Calculated properties

When 4H-Ag (P63/mmc) (initialized in the P63/mmc phase) is calculated with WC (remark: doubtful: it includes the strain energy of another functional's geometry), the energy relative to the fcc structure is 3.35 meV/atom.

We ran MEAM (force field) on body-centered cubic Al and found that its energy relative to the fcc structure is 118.3 meV/atom.